First-principles data

crystal	system	theory	remark	result
dissociation step *Hf(NH)F3 → *HfF3 + *NH on the (100) facet of HfN terminated by both Hf and N	-	rev-vdW-DF2	this method missed its lab check	activation energy (Ea) relative to the adsorbed reactant state 2.39 eV
reaction Ti(N(CH3)2)Cl2* → Ti(N(CH3)2)Cl* + Cl* on Si/Ti-terminated C54-TiSi2(131) (axes a < b < c)	-	rev-vdW-DF2	this method missed its lab check	activation energy (Ea) relative to the adsorbed reactant state 0.87 eV
*CH3OH → *CH3O + *H on CO*-precovered Ru(10-15), 8.9 CO* nm⁻²	1.35 nm² of surface per periodic cell	r2SCAN+rVV10//rev-vdW-DF2	the same calculation in rev-vdW-DF2 missed its lab check on clean surfaces' barriers; the layer rearranges into a higher form than its reference, and a lower one may exist; the search may have missed a lower arrangement of the layer	activation energy (Ea) relative to the adsorbed reactant state 0.74 eV; ETS − E(separately adsorbed products) 1.10 eV; ΔETS relative to the clean surface (gas-phase reference for both) 0.25 eV
decomposition of surface-bound CH3CH(CH3)NCHCH to surface-bound CH3CH(CH3)N and C2H2 on aluminum-terminated Ni2Al3(10-11)	-	r2SCAN+rVV10//rev-vdW-DF2	the same calculation in rev-vdW-DF2 missed its lab check	activation energy (Ea) relative to the adsorbed reactant state 1.26 eV
reaction Ru(C6H6)(chd)* → Ru(cyclo[CCHCHCHCHCH])(chd)* + H* on Al-terminated RuAl(100) precovered with 6.2 CH3 per nm²	1.61 nm² cell, chd: 1,3-cyclohexadiene	optB88-vdW//rev-vdW-DF2	the same calculation in rev-vdW-DF2 missed its lab check on clean surfaces' barriers; the barrier may be too high, as the path starts above the reactants' lowest state	activation energy (Ea) relative to the adsorbed reactant state 2.30 eV; transition-state energy referenced to the vapour-phase reactant 1.31 eV
reaction Si2H6* → SiH3SiH2* + H* on Si-terminated CoSi2(111) precovered with 2.7 Me-amd per nm²	1.49 nm² cell, Me-amd: N,N'-dimethylacetamidinate	RPBE//rev-vdW-DF2	the layer has a lower arrangement that the search missed	activation energy (Ea) relative to the adsorbed reactant state 1.46 eV; transition-state energy referenced to the vapour-phase reactant 1.31 eV
reaction CH3OH* → CH3* + OH* on Rh(211) precovered with 1.7 (MeCp) per nm²	1.78 nm² of surface per periodic cell	rev-vdW-DF2	this method missed its lab check on clean surfaces' barriers; the layer has a lower arrangement that the search missed; a lower path, on which other bonds change too, may exist	activation energy (Ea) relative to the adsorbed reactant state 1.58 eV; ETS − E(separately adsorbed products) 2.56 eV; transition-state energy referenced to the vapour-phase reactant 0.77 eV
reaction AlH2(Cp)* → AlH2* + (Cp)* on Al-terminated D023-ZrAl3(110)	-	optB88-vdW//rev-vdW-DF2	the same calculation in rev-vdW-DF2 missed its lab check	activation energy (Ea) relative to the adsorbed reactant state 0.58 eV; transition-state energy referenced to the vapour-phase reactant -1.82 eV
CH3CH2I* dissociation to CH3CHI* and H* on the Ir(111) surface at a Cp precoverage of 1.9 nm⁻²	1.61 nm² of surface per periodic cell	RPBE//rev-vdW-DF2	the layer has a lower arrangement that the search missed; further bonds break past the saddle; the reactant is unbound in this method, so this means little	activation energy (Ea) relative to the adsorbed reactant state 1.35 eV
reaction Ni(Me-amd)2* → Ni(CH3NC(CH3)NCH2)(Me-amd)* + H* on Ni/Si-terminated NiSi(111) precovered with 1.3 Me-amd per nm²	1.54 nm² cell, Me-amd: N,N'-dimethylacetamidinate	r2SCAN+rVV10//rev-vdW-DF2	the same calculation in rev-vdW-DF2 missed its lab check on clean surfaces' barriers	activation energy (Ea) relative to the adsorbed reactant state 0.90 eV; transition-state energy referenced to the vapour-phase reactant -3.70 eV; ΔETS relative to the clean surface (gas-phase reference for both) 0.15 eV
reaction Al(iPr-amd)(CH3)2* → Al(CH3)2* + iPr-amd* on Al/Cu-terminated η2-CuAl(001) (axes b < c < a)	iPr-amd: N,N'-diisopropylacetamidinate	rev-vdW-DF2	this method missed its lab check	activation energy (Ea) relative to the adsorbed reactant state 0.10 eV; transition-state energy referenced to the vapour-phase reactant -1.15 eV
reaction Si3H8* → SiH3SiH2SiH2* + H* on Si-terminated tetragonal MoSi2(112) precovered with 3.6 (Cp) per nm²	1.65 nm² of surface per periodic cell	RPBE//rev-vdW-DF2	the layer rearranges into a higher form than its reference, and a lower one may exist; the search may have missed a lower arrangement of the layer; the reactant is unbound in this method, so this means little	activation energy (Ea) relative to the adsorbed reactant state 1.74 eV
splitting of chemisorbed AlCl2I into adsorbed AlClI and a chlorine adatom on Al-terminated NiAl(100)	-	RPBE//rev-vdW-DF2	-	activation energy (Ea) relative to the adsorbed reactant state 0.26 eV; transition-state energy referenced to the vapour-phase reactant -1.72 eV
(CH3)3CNH2* decomposition to CH3C(CH2)(CH3)NH2* + H* over Mo(110) in the presence of coadsorbed ethylcyclopentadienyl (EtCp) at 2.3 nm⁻²	1.75 nm² of surface per periodic cell	RPBE//rev-vdW-DF2	the reactant is unbound in this method, so this means little	activation energy (Ea) relative to the adsorbed reactant state 1.18 eV
Rh(CH2CHCH2)(CO)2* → Rh(CH2CHCH)(CO)2* + H* on Al/Rh-terminated RhAl(110) with 2.0 preadsorbed CH3CH(CH2)CH3 per nm²	1.01 nm² of surface per periodic cell	RPBE//rev-vdW-DF2	the layer rearranges into a higher form than its reference, and a lower one may exist; the barrier may be too high, as the path starts above the reactants' lowest state	activation energy (Ea) relative to the adsorbed reactant state 0.97 eV
splitting of surface-bound Al(CH3)3F into adsorbed Al(CH3)3 and one fluorine adatom on the aluminum-terminated (110) face of Al3Ta precovered with 8.6 carbon atoms per square nanometer	1.4 nm² of surface per periodic cell	RPBE//rev-vdW-DF2	the surface itself rearranges; the layer rearranges into a lower form than its reference; the layer has a lower arrangement that the search missed; counts from the reactant's rearranged layer; may include a further rebuilding of the surface; further bonds break past the saddle	activation energy (Ea) relative to the adsorbed reactant state 0.91 eV